According to HSE06 hybrid DFT, a (110) slab of monoclinic NiVO₄ (space group C2/c, no. 15) (13.6 Å slab) (remark: doubtful: the run may have ended in a false, metastable or unconverged electronic or spin state) has a computed E_g of 0.00 eV.
At the HSE06 hybrid DFT level, orthorhombic Pt₅Cu₂Ga (space group Pbam, no. 55) shows a computed E_g of 0.00 eV.